DFT results

Calculations on an ordered monolayer of the sulfonic acid C6H6O3S (R-SO3H → RSO3* + H*, R = phenyl, H* on a surface anion) on clean RuO$_{2}$(110) surface (grafting density 5.1 molecules/nm², 2 per simulation cell) with optB88-vdW on rev-vdW-DF2 geometries (remark: not checked against measurements; r2SCAN+rVV10's magnetism here may be an artefact; noisy by about 0.05 eV) yield a work function of the uncoated surface of 5.75 eV.
With r2SCAN+rVV10 on rev-vdW-DF2 geometries, we obtain for an ordered monolayer of the sulfonic acid C12H26O3S (R-SO3H → RSO3* + ½ H2, R = dodecyl) on bare Al(111) (3.63 molecules per nm², 1 per cell) (remark: not checked against measurements) a work function of the uncoated surface of 4.17 eV.